Simulation summary

ωB97M-V/SMD//B3LYP-D4 predicts that TS3 (Si–N bond cleavage by HF, Si nitride model cluster Si(NH2)F2-NH2, aqueous phase) (3 further explicit waters, etchant at 1 mol/L, associative path; at this point: 2 H transfers) has a WBI of the Si–N bond to the leaving group of 0.66, an IAO charge on the central Si atom of 1.94 e and an IAO-derived partial atomic charge on the N being displaced of -0.94 e.
rev-vdW-DF2 on r²SCAN+rVV10 geometries predicts that the reaction Zn-O + H2O → Zn-OH + H-O of one molecule with one Zn-O bond in InGaZnO4 (amorphous) (reaction at one typical 1.89 Å bond, where the attacked Zn has 4 O ligands and the departing O binds 2 Ga and 1 Zn at 114° and 128° to that bond) (remark: not checked against measurements; a learned potential made the glass; other bonds change too; the search is unsure in glasses with a metal) has a pre-reaction complex (PRC) formation energy from the free gas molecule and the empty glass host of 0.27 eV.
r²SCAN+rVV10 gives h-BN-like Al0.75Sc0.25N with 8.33% Y substitution on the cation sublattice, layers constrained to be planar (Al32Sc12Y4N48 SQS supercell, one configuration, coherent with wurtzite (0001) at +3% biaxial strain) an average Bader charge of Al of 2.51 e, an average Bader charge of Y of 1.94 e, an average Bader charge of Sc of 1.87 e and an average Bader charge of N of -2.30 e.
ωB97M-V//ωB97X-D3(BJ) predicts that the gas-phase dissociation tBu-amd⁻ → (CH3)2CNC(CH3)NC(CH3)3⁻ + CH3 (parent molecule: the neutral radical of the N,N'-di-tert-butylacetamidinato ligand) (remark: not checked against measurements) has a ΔE_diss(0 K) of 2.97 eV.
rev-vdW-DF2//r²SCAN+rVV10 gives the reaction [C2H2N3]* + HfCl4 → Cl* + [C2H2N3]HfCl3* at a full inhibitor layer of 1,2,4-triazole (bound by triazole → C2H2N3* + ½ H2; 5.4 per nm²) on Cu(111) (clean surface) (surface cell area 1.48 nm²) (remark: not checked against measurements) an energy of the adsorbed products relative to the separated reactants of -0.84 eV.
LAK on r²SCAN geometries gives an O atom (bonded to 2 In and 1 Ga; 2.66 Å from the defect) at an O vacancy holding two H (charge 0; as two H on metals; the missing O was bonded to 2 In, 1 Ga and 1 Zn; nearest metals Ga at 2.2 Å, Zn at 2.2 Å, In at 2.2 Å, In at 2.3 Å and In at 3.6 Å) in amorphous In-Ga-Zn oxide (In:Ga:Zn = 10:1:1) (remark: such values missed their lab check; a learned potential made the glass) an oxygen-17 quadrupolar coupling C_Q of 4.95 MHz.
RPBE//r²SCAN+rVV10 gives α-quartz SiO2(0001) with 9.7 geminal silanols per nm², after replacing 3.5 OH per nm² by F (1.44 nm² supercell) a ΔE_vac vs. the unmodified surface (referenced to the potential deep in the slab) of 0.19 eV.
rev-vdW-DF2 gives SiH4 adspecies on the Si termination of C54 TiSi2(111) (remark: this method missed its lab check on binding energies; a pose with a barely broken bond is lower; some starts fell apart, so it may be short-lived) a ΔG of adsorption at 200 °C and a pressure of 10 Pa, harmonic adsorbate model of 0.71 eV, a ΔG of adsorption at 300 °C and a pressure of 10 Pa, harmonic adsorbate model of 0.89 eV and a ΔG of adsorption at 400 °C and a pressure of 10 Pa, harmonic adsorbate model of 1.06 eV.
transition-state theory on optB88-vdW//r²SCAN+rVV10 (no better than guessing on published processes) gives the initial uptake of (cyclopentadienyl)tris(dimethylamido)hafnium after the inhibitor 1,3-dimethylimidazol-2-ylidene (100 Pa; a full layer wherever it stays) on clean copper (111) versus OH-terminated amorphous HfO2 (6.7 OH/nm²) (10 Pa precursor partial pressure) (remark: r2SCAN+rVV10 missed its lab check on sticking probabilities; first steps on ideal surfaces, not a film's selectivity; one patch of a glass that a learned potential made; this approach missed its lab check on selectivity; uptake on Cu(111) is rough) a log10 of the relative uptake rate on Cu(111) versus HfO2 at 350 °C of -13.9.
ωB97X-D3(BJ) gives gaseous Co(SiCl3)(CO)2⁻ (doublet, anion of: dicarbonyl(trichlorosilyl)cobalt) a zero-point vibrational energy of 0.582 eV.
r²SCAN molecular dynamics gives a recoiling Si atom in Si [Fd-3m] (bonded to 4 Si, 144-atom cell at 0 K, kicked along [-0.04 -0.73 1], 35° from pointing at a bonded neighbour, on a line that passes 0.6 Å from the Si atom 3.8 Å ahead) (remark: not checked against measurements; may be too low, as the damage wasn't relaxed; from the kinematics of one head-on collision with a free atom) a threshold H ion energy for any lasting displacement damage of 194 eV, a threshold He ion energy for any lasting displacement damage of 59.5 eV, a threshold B ion energy for any lasting displacement damage of 32.4 eV, a threshold F ion energy for any lasting displacement damage of 27.0 eV, a threshold Ar ion energy for any lasting displacement damage of 26.8 eV and a threshold As ion energy for any lasting displacement damage of 32.8 eV.
transition-state theory on rev-vdW-DF2 on r²SCAN+rVV10 geometries gives one Ne atom in hydrogenated amorphous SiCN with 39 atomic percent hydrogen (simulated as Si36N22C28H54) (remark: not checked against measurements; the glass is a bond-switching model; uncertain by an order of magnitude or more; a real film may be far more permeable) a decadic logarithm of the gas permeability coefficient in mol/(m s Pa), low-concentration limit, 25 °C, median of 5 model cells of -17.3, a decadic logarithm of the gas permeability coefficient in mol/(m s Pa), low-concentration limit, 200 °C, median of 5 model cells of -15.9 and a decadic logarithm of the gas permeability coefficient in mol/(m s Pa), low-concentration limit, 400 °C, median of 5 model cells of -15.2.